At the HSE06 level, Y5SbBi4 [I4/m] shows a mean density of states in a window of roughly ±0.2 eV centred on EF of 0.098 states/eV per atom.